ScMg6Ag [P4/mmm]; r²SCAN; bulk modulus B$_{0}$ 48 GPa
Cu4Au3Al2 [P-1]; r²SCAN; stiffness coefficient c$_{45}$ -1.7 GPa; stiffness coefficient c$_{46}$ 14.8 GPa; stiffness coefficient c$_{56}$ 0.7 GPa